[r2SCAN+U] NaNiHP2O7 [P-1]: splitting between the top valence band and the next same-spin band = 0.04 eV
[r2SCAN+U] tetragonal Mg₃₀NiVO₃₂ [P4/mmm]: splitting between the top valence band and the next same-spin band = 0.00 eV
[r2SCAN+U] monoclinic Ba₆Co₇F₂₆ [Cm]: splitting between the top valence band and the next same-spin band = 0.03 eV, energy offset to the valence-band maximum of the other spin channel = 0.05 eV
[r²SCAN] ScPaS3 [Cmcm]: splitting between the top valence band and the next same-spin band = 0.15 eV
[r²SCAN] monoclinic Ca₂(O₂)Cl₃ [C2/m]: splitting between the top valence band and the next same-spin band = 0.38 eV
[r²SCAN] TlBe2PuF8 [R-3]: splitting between the top valence band and the next same-spin band = 0.26 eV, energy offset to the valence-band maximum of the other spin channel = 2.75 eV
[r²SCAN] rhombohedral Rb₂RuTe₃O₁₂ [R-3m]: splitting between the top valence band and the next same-spin band = 0.53 eV
[r2SCAN+U] rhombohedral MgNiTi₂O₆ [R3]: splitting between the top valence band and the next same-spin band = 0.01 eV
[r²SCAN] cubic Fr₂TlCuF₆ [Fm-3m]: splitting between the top valence band and the next same-spin band = 0.84 eV
[r2SCAN+U] triclinic CaLaFeVO₆ [P1]: splitting between the top valence band and the next same-spin band = 0.01 eV
[r2SCAN+rVV10] Rb2NiVS4 [Fddd]: splitting between the top valence band and the next same-spin band = 0.16 eV
[r²SCAN] rhombohedral MgMnIn₄S₈ [R3m]: splitting between the top valence band and the next same-spin band = 0.35 eV
[r2SCAN+U] Ac2ZnMnO6 [C2/m]: splitting between the top valence band and the next same-spin band = 0.00 eV
[r2SCAN+U] trigonal Ti₂V₄O₉ [P-3c1]: splitting between the top valence band and the next same-spin band = 0.02 eV
[r2SCAN+rVV10] Tl3Ce3US8 [R-3m]: splitting between the top valence band and the next same-spin band = 0.00 eV, energy offset to the valence-band maximum of the other spin channel = 1.21 eV
[r2SCAN+U] orthorhombic Ni₅FeO₄(BO₃)₂ [Pmc2₁]: splitting between the top valence band and the next same-spin band = 0.02 eV
[r2SCAN+U] monoclinic CaCoF₅ [C2/c]: splitting between the top valence band and the next same-spin band = 0.00 eV
[r2SCAN+U] orthorhombic NiUO₄ [Imma]: splitting between the top valence band and the next same-spin band = 0.04 eV
[r2SCAN+rVV10] orthorhombic Ag₂MnSnSe₄ [Pmn2₁]: splitting between the top valence band and the next same-spin band = 0.06 eV
[r2SCAN+U] monoclinic Ca₂MoO₄F [C2/m]: splitting between the top valence band and the next same-spin band = 0.03 eV
[r2SCAN+U] Ti3O4 [Fmm2]: splitting between the top valence band and the next same-spin band = 0.18 eV
[r2SCAN+rVV10] triclinic CsRuHBr₆ [P-1]: splitting between the top valence band and the next same-spin band = 0.21 eV
[r2SCAN+U] Ba4Sn3MoO12 [I4/mmm]: splitting between the top valence band and the next same-spin band = 0.00 eV
[r2SCAN+rVV10] triclinic CuZn₂F₈ [P-1]: splitting between the top valence band and the next same-spin band = 0.04 eV
[r2SCAN+rVV10] Cs2GdScSe4 [P-3m1]: splitting between the top valence band and the next same-spin band = 0.00 eV
[r2SCAN+U+rVV10] Co(SO4)2 [C2/m]: splitting between the top valence band and the next same-spin band = 0.05 eV
[r²SCAN] triclinic La₈Cu₃O₁₆ [P1]: splitting between the top valence band and the next same-spin band = 0.14 eV
[r²SCAN] monoclinic MnV₄S₈ [C2/m]: splitting between the top valence band and the next same-spin band = 0.06 eV
[r2SCAN+rVV10] orthorhombic Rb₂NiCrSe₄ [Fddd]: splitting between the top valence band and the next same-spin band = 0.00 eV
[r²SCAN] monoclinic Li₂CuHgF₆ [P2₁/c]: splitting between the top valence band and the next same-spin band = 0.00 eV
[r²SCAN] Li3Sc2USe6 [C2/m]: splitting between the top valence band and the next same-spin band = 0.00 eV
[r2SCAN+U] orthorhombic Rb₂Fe₂O(AsO₄)₂ [Pnma]: splitting between the top valence band and the next same-spin band = 0.38 eV